DFT results

compound; symmetry; case; theory; remark; result
NiCN2; Cmcm; -; DFT (PBEsol); -; "lattice constant a 3.059 Å; b 5.258 Å; c 9.177 Å"
RuCuCo2Al4; I4/mmm; neutral copper-on-ruthenium antisite, 32-atom cell; DFT-LDA; -; DOS within ~0.4 eV of EF 0.427 states/eV per atom
Ba2RuFeO6; Fm-3m; fluorine incorporated on the oxygen sublattice, 1 in 24; r2SCAN meta-GGA; "not the ground state; doubtful: the cells may be in different spin or electronic states, so their differences needn't come from the stated change"; net magnetic moment of the simulation cell (spin only) 25 μ_B
ZrTi2Sn2Se10; C2/m; -; rev-vdW-DF2; -; volume per atom 24.4 Å³/atom
ordered InP0.6Sb0.4; C2; (1 0 0) face, 14.5 Å film; HSE06 hybrid DFT; -; VBM depth below vacuum 4.59 eV
CuGePS; R3m; (11-20) surface, 5.6 Å film; r²SCAN+rVV10+SOC; -; E_vac − EF 5.43 eV
Hg3SeTe2; I-4m2; (100) surface, 6.8 Å film; HSE03; -; VBM depth below vacuum 5.28 eV
Sb4TeSe3Br4; P3m1; -; r²SCAN+D3(BJ); doubtful: two programs disagree under rVV10; CBM effective mass 0.31 m0
TaPd2Cu; P4/mmm; (1 1 0) face, 8.0 Å film; DFT-LDA; doubtful: it includes the strain energy of another functional's geometry; surface formation energy 2.36 J m-2
PdPtGe; P31m; aluminum incorporated on the germanium sublattice (next to 6 Pd and 3 Pt), 1 in 9; r2SCAN meta-GGA; -; substitution energy -1.00 eV
ordered SrMg0.5Zn0.5; Fm-3m; -; r2SCAN meta-GGA; -; formation enthalpy -0.06 eV/atom
paramelaconite (Cu4O3); -; germanium incorporated on the copper sublattice (4-fold site), 1 in 16; PET-OMat-S (machine-learned potential); -; substitution energy -0.75 eV
Sr5Sn2; C2/c; (0 0 1) face, 8.4 Å film; r2SCAN meta-GGA; -; CBM depth below vacuum 2.75 eV
ScIn2GaO6; Cm; neutral H interstitial, 30-atom cell, from the pure elements; DFT (PBEsol); -; E_f 0.30 eV
Sc4Sb3Se; Cmmm; neutral scandium self-interstitial, 32-atom cell; r2SCAN meta-GGA; -; largest displacement of a host atom 1.108 Å
Hf2FeCu; P4/mmm; (110) surface, 4.4 Å film; PET-OMat-S (machine-learned potential); -; surface formation energy 1.47 J m-2